Relaxed structures from a DFT study of an ordered monolayer of the phosphonic acid C12H11O3P (R-PO(OH)2 → RPO3H* + ½ H2, R = biphenyl-4-yl) on bare Ir(111)

They can include metastable forms, forms that only their symmetry keeps from distorting, and reference structures, such as a clean host or a free molecule. Many lattices were held, and may come from another functional. Learned potentials proposed many of the starting structures, and made any amorphous part.

A slab (24 C, 20 H, 24 Ir, 6 O and 2 P atoms), relaxed in rev-vdW-DF2 with the first 12 atoms held:
76
Lattice="-8.1328 0 0 0 -4.6954 0 0 0 36" pbc="T T F"
Ir -5.422 -3.13 1
Ir -2.711 -3.13 1
Ir 0 -3.13 1
Ir -6.777 -0.783 1
Ir -4.066 -0.783 1
Ir -1.355 -0.783 1
Ir -6.777 -3.913 3.213
Ir -4.066 -3.913 3.213
Ir -1.355 -3.913 3.213
Ir -5.422 -1.565 3.213
Ir -2.711 -1.565 3.213
Ir 0 -1.565 3.213
Ir -6.783 -2.351 5.448
Ir -4.061 -2.351 5.437
Ir -1.353 -2.356 5.418
Ir -8.128 -0.004 5.436
Ir -5.42 -0.008 5.418
Ir -2.716 -0.004 5.448
Ir -8.122 -3.137 7.637
Ir -5.431 -3.126 7.598
Ir -2.717 -3.14 7.627
Ir -6.785 -0.79 7.625
Ir -4.053 -0.792 7.637
Ir -1.364 -0.778 7.598
O -0.077 -3.174 9.826
O -2.666 -3.041 9.83
O -4.141 -0.839 9.834
O -6.732 -0.689 9.82
O -5.299 -3.278 10.012
O -1.224 -0.925 10.035
H -4.331 -2.967 10.059
H -0.253 -0.618 10.057
P -1.338 -2.504 10.359
P -5.399 -0.162 10.353
C -1.374 -2.6 12.149
C -5.436 -0.245 12.143
H -2.684 -4.318 12.217
H -6.774 -3.249 12.314
H -4.1 -1.94 12.3
H -0.059 -0.896 12.422
C -2.127 -3.584 12.804
C -4.714 -1.218 12.843
C -6.212 -4.015 12.855
C -0.651 -1.673 12.911
C -6.25 -4.06 14.246
C -2.161 -3.626 14.198
C -4.768 -1.263 14.236
C -0.698 -1.717 14.301
H -2.756 -4.397 14.694
H -6.851 -3.326 14.786
H -4.2 -2.031 14.766
H -0.141 -0.974 14.876
C -1.454 -2.691 14.967
C -5.529 -0.334 14.958
C -5.564 -0.36 16.447
C -1.503 -2.713 16.456
H -6.875 -2.075 16.583
H -2.814 -1 16.613
H -0.185 -4.418 16.666
H -4.261 -3.343 16.678
C -6.313 -1.322 17.137
C -4.85 -4.106 17.191
C -0.785 -3.669 17.187
C -2.254 -1.762 17.159
C -6.355 -1.33 18.531
C -4.882 -4.12 18.586
C -0.817 -3.674 18.582
C -2.297 -1.774 18.553
H -6.95 -2.089 19.041
H -0.246 -4.429 19.125
H -4.318 -3.368 19.139
H -2.893 -1.023 19.073
C -1.577 -2.729 19.27
C -5.637 -0.384 19.261
H -1.607 -2.736 20.363
H -5.667 -0.393 20.355

A slab (24 C, 20 H, 24 Ir, 6 O and 2 P atoms), relaxed in rev-vdW-DF2 with the first 12 atoms held:
76
Lattice="-8.1328 0 0 0 -4.6954 0 0 0 36" pbc="T T F"
Ir -5.422 -3.13 1
Ir -2.711 -3.13 1
Ir 0 -3.13 1
Ir -6.777 -0.783 1
Ir -4.066 -0.783 1
Ir -1.355 -0.783 1
Ir -6.777 -3.913 3.213
Ir -4.066 -3.913 3.213
Ir -1.355 -3.913 3.213
Ir -5.422 -1.565 3.213
Ir -2.711 -1.565 3.213
Ir 0 -1.565 3.213
Ir -6.785 -2.359 5.421
Ir -4.051 -2.352 5.441
Ir -1.36 -2.35 5.434
Ir -5.416 -0.013 5.408
Ir -0.016 -0.005 5.44
Ir -2.71 -0.009 5.476
Ir -8.095 -3.137 7.614
Ir -5.432 -3.126 7.579
Ir -2.734 -3.146 7.641
Ir -6.762 -0.794 7.586
Ir -1.345 -0.784 7.648
Ir -4.091 -0.786 7.668
O -0.041 -3.135 9.749
O -2.622 -3.114 9.788
O -1.292 -0.921 9.786
O -4.198 -0.817 9.907
H -7.433 -4.314 10.102
H -4.2 -2.901 10.193
P -1.327 -2.387 10.24
O -6.744 -0.419 10.206
O -5.17 -3.177 10.36
P -5.277 -0.04 10.619
C -1.263 -2.483 12.029
H -2.533 -4.227 12.132
H -8.057 -0.8 12.246
C -5.216 -0.221 12.405
H -3.903 -1.934 12.511
H -6.541 -3.211 12.645
C -1.96 -3.494 12.705
C -0.486 -1.579 12.765
C -4.488 -1.206 13.075
C -5.964 -3.991 13.151
C -1.915 -3.568 14.097
C -0.444 -1.662 14.155
C -5.954 -4.038 14.54
C -4.503 -1.261 14.471
H -2.478 -4.351 14.609
H -7.974 -0.941 14.712
C -1.168 -2.645 14.842
H -3.935 -2.044 14.977
H -6.521 -3.293 15.1
C -5.225 -0.326 15.226
C -1.164 -2.683 16.333
H -8.011 -4.416 16.501
H -2.449 -0.955 16.535
C -5.219 -0.353 16.717
H -3.885 -3.355 16.91
H -6.563 -2.042 16.889
C -0.443 -3.654 17.041
C -1.887 -1.729 17.062
C -4.477 -4.105 17.44
C -5.968 -1.301 17.426
C -0.433 -3.662 18.436
C -1.9 -1.752 18.457
C -4.478 -4.114 18.836
C -5.974 -1.306 18.822
H -7.984 -4.423 18.959
H -2.482 -1.004 18.996
C -1.167 -2.715 19.148
H -6.564 -2.058 19.349
H -3.893 -3.367 19.373
C -5.228 -0.366 19.533
H -1.168 -2.728 20.242
H -5.231 -0.372 20.626

A slab (24 C, 20 H, 28 Ir, 6 O and 2 P atoms), relaxed in rev-vdW-DF2 with the first 14 atoms held:
80
Lattice="-9.4882 -2.3477 0 0 -4.6954 0 0 0 36" pbc="T T F"
Ir -6.777 -5.478 1
Ir -4.066 -5.478 1
Ir -8.133 -3.13 1
Ir -5.422 -3.13 1
Ir -2.711 -3.13 1
Ir 0 -3.13 1
Ir -1.355 -0.783 1
Ir -8.133 -6.261 3.213
Ir -6.777 -3.913 3.213
Ir -4.066 -3.913 3.213
Ir -1.355 -3.913 3.213
Ir -5.422 -1.565 3.213
Ir -2.711 -1.565 3.213
Ir 0 -1.565 3.213
Ir -8.143 -4.689 5.449
Ir -5.415 -4.698 5.404
Ir -1.351 -2.353 5.447
Ir -6.781 -2.348 5.403
Ir -4.056 -2.344 5.426
Ir -0.001 0 5.448
Ir -2.714 -4.694 5.451
Ir -6.753 -5.473 7.581
Ir -4.1 -5.478 7.644
Ir -5.433 -3.138 7.565
Ir -2.716 -3.131 7.637
Ir -1.345 -0.783 7.603
Ir -9.479 -5.476 7.67
Ir -8.102 -3.124 7.656
O -9.477 -5.613 9.845
O -4.233 -5.642 9.793
O -2.729 -3.076 9.801
O -7.913 -2.975 9.87
H -1.97 -4.488 10.163
H -7.268 -4.355 10.234
O -1.726 -0.782 10.196
O -6.99 -5.333 10.347
P -3.045 -1.69 10.387
P -8.253 -6.292 10.466
H -0.331 -1.174 12.012
C -3.334 -1.954 12.135
C -8.514 -6.508 12.23
H -4.95 -5.225 12.257
H -1.775 -3.454 12.324
C -9.357 -2.825 12.715
H -7.263 -4.838 12.797
C -2.58 -2.914 12.829
C -4.365 -1.276 12.801
C -7.921 -5.636 13.15
C -4.649 -1.576 14.132
C -0.114 -0.599 14.078
C -2.885 -3.221 14.152
H -0.771 -1.407 14.403
C -8.171 -5.763 14.513
H -5.438 -5.724 14.652
H -2.338 -4.024 14.653
C -3.94 -2.576 14.821
C -9.017 -6.769 15.016
H -7.703 -5.044 15.188
H -6.451 -2.75 15.825
C -4.332 -2.998 16.184
H -1.241 -1.47 16.299
C -9.264 -6.914 16.474
C -5.689 -3.046 16.551
H -2.315 -3.392 16.868
C -0.678 -0.828 16.979
H -7.873 -5.358 17.074
C -3.376 -3.413 17.127
C -8.595 -6.103 17.409
C -6.072 -3.494 17.816
H -7.129 -3.518 18.083
C -0.884 -0.975 18.349
C -3.761 -3.853 18.393
C -5.111 -3.897 18.743
H -1.59 -1.729 18.704
C -8.805 -6.243 18.778
H -2.998 -4.165 19.108
C -0.203 -0.164 19.259
H -8.26 -5.597 19.472
H -5.413 -4.248 19.733
H -0.364 -0.283 20.334

A slab (24 C, 20 H, 28 Ir, 6 O and 2 P atoms), relaxed in rev-vdW-DF2 with the first 14 atoms held:
80
Lattice="-5.4218 -4.6954 0 1.3555 -7.0432 0 0 0 36" pbc="T T F"
Ir -4.066 -10.174 1
Ir -2.711 -7.826 1
Ir 0 -7.826 1
Ir -4.066 -5.478 1
Ir -1.355 -5.478 1
Ir -2.711 -3.13 1
Ir 0 -3.13 1
Ir -4.066 -8.608 3.213
Ir -1.355 -8.608 3.213
Ir -2.711 -6.261 3.213
Ir 0 -6.261 3.213
Ir -4.066 -3.913 3.213
Ir -1.355 -3.913 3.213
Ir 0 -1.565 3.213
Ir -2.708 -9.387 5.416
Ir -1.348 -7.061 5.446
Ir -2.722 -4.704 5.42
Ir -0.002 -4.685 5.417
Ir -1.345 -2.345 5.44
Ir 0.001 -0.011 5.436
Ir -4.054 -7.051 5.466
Ir -4.074 -10.17 7.585
Ir -1.347 -5.469 7.59
Ir -2.715 -3.154 7.587
Ir -0.013 -3.16 7.648
Ir -2.691 -7.849 7.67
Ir -0.004 -7.807 7.666
Ir -4.041 -5.457 7.652
O -2.599 -7.862 9.782
O 0.094 -7.827 9.804
O -4.125 -5.485 9.814
O -0.048 -3.013 9.785
H -3.579 -4.089 10.232
P -0.001 -1.531 10.278
H 0.572 -4.25 10.424
O -3.14 -3.206 10.542
O -4.187 -9.655 10.772
P -2.741 -9.013 10.755
H -1.104 -6.754 11.835
C 0.068 -1.611 12.07
H -3.89 -4.717 12.213
H -1.318 -3.265 12.275
C -2.413 -8.383 12.399
C -1.58 -7.285 12.666
C -4.533 -5.406 12.76
C -0.682 -2.549 12.803
H -3.721 -9.877 13.257
C -3.024 -9.062 13.462
C -1.352 -6.895 13.987
C -4.507 -5.399 14.148
H -0.689 -6.046 14.188
C -0.636 -2.546 14.196
H -3.849 -4.697 14.667
C -2.77 -8.682 14.771
H -1.251 -3.259 14.755
C 0.141 -1.604 14.895
C -1.929 -7.597 15.062
H -3.273 -9.199 15.592
H -1.82 -5.092 16.129
H -3.901 -11.103 16.385
C 0.192 -1.525 16.37
C -1.732 -7.222 16.478
H 0.21 -3.66 16.71
C -1.709 -5.879 16.881
C -5.175 -4.962 16.997
H -1.625 -9.272 17.172
C 0.238 -2.671 17.175
C -1.637 -8.218 17.468
C -1.616 -5.541 18.232
C -5.059 -4.851 18.379
H -1.642 -4.49 18.526
C 0.371 -2.561 18.56
H -3.678 -10.904 18.843
C -1.528 -7.881 18.813
C -1.523 -6.539 19.202
C -4.985 -6.002 19.166
H 0.445 -3.466 19.169
H -1.436 -8.67 19.564
H -1.454 -6.272 20.259
H -4.875 -5.921 20.251

A slab (24 C, 20 H, 28 Ir, 6 O and 2 P atoms), relaxed in rev-vdW-DF2 with the first 14 atoms held:
80
Lattice="-5.4218 -4.6954 0 1.3555 -7.0432 0 0 0 36" pbc="T T F"
Ir -4.066 -10.174 1
Ir -2.711 -7.826 1
Ir 0 -7.826 1
Ir -4.066 -5.478 1
Ir -1.355 -5.478 1
Ir -2.711 -3.13 1
Ir 0 -3.13 1
Ir -4.066 -8.608 3.213
Ir -1.355 -8.608 3.213
Ir -2.711 -6.261 3.213
Ir 0 -6.261 3.213
Ir -4.066 -3.913 3.213
Ir -1.355 -3.913 3.213
Ir 0 -1.565 3.213
Ir -2.713 -9.391 5.419
Ir -1.351 -7.058 5.432
Ir -4.067 -7.044 5.434
Ir -2.717 -4.706 5.416
Ir 0.009 -4.693 5.436
Ir -1.345 -2.341 5.44
Ir -5.414 -4.702 5.454
Ir -4.058 -10.172 7.619
Ir -2.689 -7.83 7.62
Ir -1.369 -5.468 7.587
Ir -2.705 -3.139 7.581
Ir -0.029 -3.134 7.635
Ir -0.023 -7.821 7.679
Ir -4.032 -5.469 7.661
O -3.93 -10.223 9.756
O -3.973 -5.629 9.849
O -0.058 -3.082 9.811
O 0.005 -7.673 9.877
H -3.208 -8.911 10.02
O -2.933 -7.918 9.992
H -0.723 -4.446 10.269
P -4.246 -7.031 10.361
P 0.363 -6.319 10.463
O -0.959 -5.415 10.477
H -2.68 -10.026 11.878
C -4.341 -7.099 12.149
C 0.888 -6.417 12.177
H -0.789 -3.501 12.264
H -2.498 -5.994 12.365
C -3.356 -10.479 12.608
H -0.828 -7.578 12.797
C 0.046 -3.072 12.824
C -3.286 -6.545 12.887
C 0.061 -7.033 13.124
C -3.041 -10.427 13.963
C 0.079 -3.193 14.211
H -2.133 -9.905 14.284
C -3.255 -6.683 14.269
C 0.379 -6.973 14.476
H -0.721 -3.738 14.722
H -2.437 -6.228 14.834
C -3.889 -11.003 14.924
C -4.278 -7.357 14.959
H -0.256 -7.487 15.203
H -2.812 -4.234 16.113
C -3.58 -10.959 16.367
C -4.229 -7.447 16.433
H -2.098 -7.811 16.508
H -0.926 -2.413 16.716
C -3.621 -4.079 16.833
H -0.212 -5.931 16.969
C -3.005 -7.644 17.096
C 0.035 -2.589 17.209
C 0.814 -6.095 17.312
C -3.346 -4.103 18.199
C -2.936 -7.659 18.486
H -2.32 -4.268 18.54
C 0.105 -2.593 18.602
C 1.092 -6.102 18.676
H -1.974 -7.827 18.978
C -4.377 -3.943 19.125
C -4.092 -7.472 19.246
H -0.803 -2.429 19.189
H 0.282 -5.951 19.394
H -4.161 -3.964 20.197
H -4.04 -7.471 20.337

A slab (24 C, 20 H, 28 Ir, 6 O and 2 P atoms), relaxed in rev-vdW-DF2 with the first 14 atoms held:
80
Lattice="-9.4882 -2.3477 0 0 -4.6954 0 0 0 36" pbc="T T F"
Ir -6.777 -5.478 1
Ir -4.066 -5.478 1
Ir -8.133 -3.13 1
Ir -5.422 -3.13 1
Ir -2.711 -3.13 1
Ir 0 -3.13 1
Ir -1.355 -0.783 1
Ir -8.133 -6.261 3.213
Ir -6.777 -3.913 3.213
Ir -4.066 -3.913 3.213
Ir -1.355 -3.913 3.213
Ir -5.422 -1.565 3.213
Ir -2.711 -1.565 3.213
Ir 0 -1.565 3.213
Ir -5.428 -4.697 5.409
Ir -2.701 -4.691 5.425
Ir -4.065 -2.353 5.414
Ir -9.483 -2.348 5.446
Ir -6.781 -2.348 5.426
Ir -1.358 -2.341 5.448
Ir -8.13 -4.691 5.456
Ir -9.479 -5.468 7.614
Ir -6.759 -5.479 7.638
Ir -4.071 -5.483 7.564
Ir -5.397 -3.137 7.601
Ir -2.737 -3.124 7.632
Ir -8.136 -3.131 7.655
Ir -1.364 -0.773 7.651
O -2.821 -3.185 9.757
O -8.089 -3.052 9.843
O -6.547 -5.646 9.933
O -1.355 -0.622 9.887
O -5.547 -3.272 9.987
H -5.79 -4.262 10.053
O -0.273 -3.032 10.116
H -0.474 -2.038 10.162
P -1.624 -3.891 10.381
P -6.84 -2.378 10.39
H -4.011 -3.513 12.009
C -1.878 -3.827 12.152
C -6.87 -2.446 12.183
H -8.232 -4.126 12.259
H -5.503 -5.478 12.437
H -9.271 -6.404 12.607
C -3.156 -3.603 12.684
C -7.633 -3.422 12.844
C -6.117 -1.537 12.938
C -0.781 -3.907 13.017
C -3.314 -3.437 14.059
C -7.651 -3.47 14.237
C -6.149 -1.588 14.33
C -0.949 -3.76 14.389
H -4.309 -3.244 14.462
H -8.269 -4.218 14.74
H -5.563 -5.56 14.902
C -2.213 -3.486 14.933
H -0.078 -3.817 15.045
C -6.912 -2.554 15.003
H -3.754 -1.57 16.049
C -2.365 -3.191 16.373
C -6.937 -2.613 16.494
H -5.545 -4.264 16.636
H -8.302 -5.642 16.72
C -3.223 -2.163 16.798
H -0.993 -4.727 17.041
C -7.72 -6.41 17.234
C -6.177 -3.565 17.19
C -1.644 -3.904 17.346
C -3.368 -1.866 18.151
H -4.033 -1.056 18.457
C -7.757 -6.473 18.628
C -6.199 -3.615 18.583
C -1.79 -3.605 18.7
H -5.594 -4.356 19.108
C -2.654 -2.587 19.109
H -8.372 -5.758 19.178
C -6.995 -2.727 19.307
H -1.241 -4.191 19.441
H -2.772 -2.358 20.171
H -7.014 -2.771 20.399

A slab (24 C, 20 H, 28 Ir, 6 O and 2 P atoms), relaxed in rev-vdW-DF2 with the first 14 atoms held:
80
Lattice="-9.4882 -2.3477 0 0 -4.6954 0 0 0 36" pbc="T T F"
Ir -6.777 -5.478 1
Ir -4.066 -5.478 1
Ir -8.133 -3.13 1
Ir -5.422 -3.13 1
Ir -2.711 -3.13 1
Ir 0 -3.13 1
Ir -1.355 -0.783 1
Ir -8.133 -6.261 3.213
Ir -6.777 -3.913 3.213
Ir -4.066 -3.913 3.213
Ir -1.355 -3.913 3.213
Ir -5.422 -1.565 3.213
Ir -2.711 -1.565 3.213
Ir 0 -1.565 3.213
Ir -8.119 -4.697 5.428
Ir -2.725 -4.696 5.405
Ir -1.358 -2.353 5.395
Ir -9.473 -2.35 5.401
Ir -4.078 -2.348 5.429
Ir -5.425 -4.69 5.489
Ir -6.775 -2.345 5.493
Ir -4.037 -5.468 7.622
Ir -8.168 -3.123 7.643
Ir -2.666 -3.131 7.596
Ir -0.037 -3.133 7.583
Ir -1.347 -0.785 7.554
Ir -6.785 -5.467 7.682
Ir -5.423 -3.118 7.681
O -3.759 -5.577 9.761
O -8.419 -3.25 9.816
O -6.857 -5.319 9.86
O -5.305 -2.957 9.905
H -3.075 -4.218 10.037
O -2.78 -3.232 10.01
H -9.075 -6.57 10.165
O -9.367 -5.59 10.243
P -8.098 -4.631 10.422
P -4.029 -2.273 10.37
H -6.633 -2.68 11.924
H -5.356 -5.097 12.093
C -3.87 -1.973 12.13
C -7.966 -4.355 12.188
H -2.292 -3.42 12.46
C -4.613 -5.623 12.699
C -7.154 -3.309 12.65
H -9.298 -5.955 12.781
C -2.882 -2.61 12.896
C -8.653 -5.14 13.122
C -4.354 -5.211 14.002
C -7.016 -3.076 14.012
C -2.627 -2.189 14.199
H -6.377 -2.247 14.321
H -4.898 -4.355 14.407
C -8.504 -4.904 14.486
H -1.864 -2.699 14.79
C -3.337 -1.116 14.766
C -7.682 -3.867 14.969
H -9.032 -5.562 15.18
H -0.854 -0.912 15.825
C -2.974 -5.265 16.09
H -6.069 -2.005 16.208
C -7.512 -3.62 16.425
C -1.628 -0.522 16.493
H -4.997 -4.742 16.663
C -6.645 -2.617 16.905
C -3.943 -4.724 16.951
H -8.894 -5.165 17.068
C -8.201 -4.386 17.383
C -1.267 -4.648 17.714
H -0.218 -4.628 18.01
C -3.582 -4.169 18.179
C -6.484 -2.39 18.269
C -2.242 -4.123 18.564
H -5.805 -1.602 18.602
C -8.036 -4.166 18.748
H -4.354 -3.762 18.833
C -7.179 -3.163 19.203
H -8.59 -4.783 19.461
H -1.958 -3.677 19.52
H -7.051 -2.985 20.274

A slab (24 C, 20 H, 32 Ir, 6 O and 2 P atoms), relaxed in rev-vdW-DF2 with the first 16 atoms held:
84
Lattice="-6.7773 -2.3477 0 1.3555 -7.0432 0 0 0 36" pbc="T T F"
Ir -5.422 -7.826 1
Ir -2.711 -7.826 1
Ir -4.066 -5.478 1
Ir -1.355 -5.478 1
Ir -5.422 -3.13 1
Ir -2.711 -3.13 1
Ir 0 -3.13 1
Ir -1.355 -0.783 1
Ir -4.066 -8.608 3.213
Ir -5.422 -6.261 3.213
Ir -2.711 -6.261 3.213
Ir 0 -6.261 3.213
Ir -4.066 -3.913 3.213
Ir -1.355 -3.913 3.213
Ir -2.711 -1.565 3.213
Ir 0 -1.565 3.213
Ir -4.077 -7.043 5.41
Ir -1.363 -7.03 5.415
Ir 1.351 -7.033 5.431
Ir -5.429 -4.683 5.414
Ir -2.714 -4.686 5.433
Ir -1.367 -2.348 5.41
Ir -0.007 -4.703 5.457
Ir -4.077 -2.355 5.455
Ir -2.698 -7.813 7.587
Ir -4.074 -5.482 7.59
Ir -2.694 -3.112 7.645
Ir 0.013 -3.119 7.587
Ir -1.365 -0.783 7.588
Ir -5.403 -7.81 7.652
Ir -1.36 -5.492 7.678
Ir -5.427 -3.148 7.669
O -2.432 -3.038 9.739
O -5.106 -7.771 9.755
O -1.485 -5.458 9.875
O -5.575 -3.166 9.852
P -5.035 -9.087 10.545
H -0.428 -6.581 10.539
P -2.325 -4.34 10.549
H -4.505 -4.241 10.537
O 0.271 -7.235 10.875
O -3.784 -4.863 10.889
H -2.497 -7.916 11.01
H 0.435 -3.808 11.097
C -2.94 -8.114 11.991
C -0.12 -3.683 12.033
C -4.198 -8.734 12.082
C -1.502 -3.936 12.08
H -1.267 -7.302 13.041
C -2.254 -7.758 13.146
H -5.153 -5.426 13.104
C 0.553 -3.278 13.18
C -4.738 -9.017 13.343
H -3.273 -3.94 13.328
C -2.195 -3.763 13.284
H -0.286 -0.123 13.423
C -2.796 -8.006 14.423
C -1.511 -3.364 14.43
C -0.125 -3.113 14.405
C -4.045 -8.653 14.496
H -0.881 -6.06 14.659
H -4.235 -5.743 14.949
H -2.069 -3.27 15.364
H -4.506 -8.857 15.465
C -1.125 -6.543 15.608
C -6.179 -5.067 15.636
C -2.089 -7.569 15.65
C -4.793 -5.28 15.765
H 0.22 -5.268 16.712
C -0.083 -2.149 16.728
H -1.15 -1.936 16.654
C -0.508 -6.082 16.772
C -2.389 -8.135 16.904
C -4.12 -4.956 16.943
H -3.048 -5.146 17.022
H -4.458 -1.915 16.975
C -6.189 -4.179 17.908
C -0.841 -6.636 18.011
C -4.817 -4.413 18.025
C -1.776 -7.672 18.068
H 0.031 -1.39 18.737
H -0.369 -6.262 18.923
H -2.034 -8.127 19.028
H -4.291 -4.17 18.951

A slab (24 C, 20 H, 32 Ir, 6 O and 2 P atoms), relaxed in rev-vdW-DF2 with the first 16 atoms held:
84
Lattice="-6.7773 -2.3477 0 1.3555 -7.0432 0 0 0 36" pbc="T T F"
Ir -5.422 -7.826 1
Ir -2.711 -7.826 1
Ir -4.066 -5.478 1
Ir -1.355 -5.478 1
Ir -5.422 -3.13 1
Ir -2.711 -3.13 1
Ir 0 -3.13 1
Ir -1.355 -0.783 1
Ir -4.066 -8.608 3.213
Ir -5.422 -6.261 3.213
Ir -2.711 -6.261 3.213
Ir 0 -6.261 3.213
Ir -4.066 -3.913 3.213
Ir -1.355 -3.913 3.213
Ir -2.711 -1.565 3.213
Ir 0 -1.565 3.213
Ir -4.078 -7.026 5.412
Ir -1.358 -7.037 5.427
Ir -5.428 -4.684 5.44
Ir -0.019 -4.698 5.422
Ir -4.077 -2.347 5.403
Ir -1.361 -2.339 5.413
Ir -2.723 -4.705 5.455
Ir -0.008 -0.006 5.456
Ir -5.412 -7.813 7.591
Ir -2.722 -7.827 7.574
Ir -2.695 -3.118 7.584
Ir -0.011 -3.139 7.594
Ir -4.077 -5.487 7.671
Ir -1.344 -5.474 7.666
Ir -5.401 -3.1 7.663
Ir -1.351 -0.8 7.656
O -1.285 -5.613 9.777
O -4.19 -5.425 9.784
O -5.034 -2.965 9.811
O -1.425 -0.838 9.82
H -2.7 -8.433 10.434
P -4.987 -4.345 10.529
H -0.402 -1.846 10.481
P -1.035 -6.909 10.555
O 0.314 -2.481 10.835
O -2.356 -7.678 10.988
H -5.332 -7.929 11.057
H -2.236 -3.78 11.17
C 0.981 -5.79 12.026
C -0.27 -6.431 12.093
C -4.173 -4.105 12.101
C -2.803 -3.79 12.106
H -4.173 -7.268 13.123
C -5.143 -7.766 13.197
C -0.87 -6.649 13.338
H -5.935 -4.421 13.307
C -4.871 -4.177 13.314
C -2.157 -3.525 13.309
H -1.085 -3.311 13.292
H -1.844 -7.138 13.389
C -0.223 -6.248 14.503
C 1.051 -5.653 14.459
C -4.213 -3.926 14.515
C -2.85 -3.575 14.534
H -3.053 -8.165 14.929
H -0.843 -1.782 14.909
H -4.778 -3.965 15.45
H -0.698 -6.437 15.468
C -5.011 -7.684 15.715
C -3.613 -7.822 15.802
C -2.188 -3.22 15.809
C -1.166 -2.253 15.84
H -0.019 -4.807 16.823
C -5.714 -7.293 16.869
C -2.943 -7.595 17.005
H -3.367 -4.568 17.032
C -2.603 -3.787 17.028
C -0.609 -1.833 17.048
H -1.861 -7.74 17.061
H 0.158 -1.052 17.051
C -3.656 -7.213 18.144
C -5.042 -7.057 18.068
C -2.037 -3.377 18.235
C -1.048 -2.389 18.253
H -5.61 -6.745 18.948
H -3.131 -7.041 19.087
H -2.374 -3.832 19.17
H -0.616 -2.056 19.2
